Computed values

At the DFT-LDA level, the (001) surface plane of C49-titanium disilicide (film thickness 7.2 Å) (remark: doubtful: it includes the strain energy of another functional's geometry) shows a surface energy γ of 2.00 J/m2.

According to vdW-DF-cx, sodium replacing zirconium (NaZr) (site 3 of 3) in Hf₃Zr₂Sn (Pmm2, orthorhombic) (1 of 8 replaced) (remark: doubtful: it includes the strain energy of another functional's geometry) has an energy of substitution of 2.15 eV.